1. O at the Ir/TaN coincidence phase boundary, (111) plane of Ir against the N-terminated (0001) plane of WC-type TaN, solute coverage 1 atom per 1.02 nm², 16:13 coincidence cell, 13.9° rotation, TaN strained 2.7% and 2.7%: r²SCAN (remark: this method missed its lab check; an idealized interface, with no sites tried inside the TaN; the fracture surfaces are metastable; the host has moments that may be an artifact) Rice-Wang change in cleavage work per impurity atom (negative when embrittling), impurity left on the Ir side of the cleaved interface -1.81 eV, change in work of separation per area for cleavage that leaves the solute on iridium -0.28 J m⁻²
2. Cl at the Cu Σ11 (332) symmetric tilt GB with [1-10] tilt axis (fcc), one solute per 1.20 nm² of boundary area: RPBE (remark: only its sign in r2SCAN was checked against measurements) change in ideal work of separation per segregant atom, Rice-Wang thermodynamic model, segregant at its most favourable site on either fracture surface (negative if embrittling) -2.95 eV